Calculated properties

hexagonal lanthanum sesquioxide, vacancy on the lanthanum sublattice next to a hafnium-on-lanthanum substitution (V(La)–Hf(La)), charge -1, spin 1/2, about C1 symmetry, nucleus: La with 7 O at 2.32 to 2.89 Å, 2.65 Å from the atom with the most spin
functional: DD-PBE0 on HSE06 geometries
remark: this charge is never the stable one; not fully relaxed; the isotropic part lacks core polarization
¹³⁹La Fermi contact hyperfine coupling: -10.0 MHz
¹³⁹La dipolar hyperfine term A_dip (A∥ = A_iso + 2A_dip): 1.29 MHz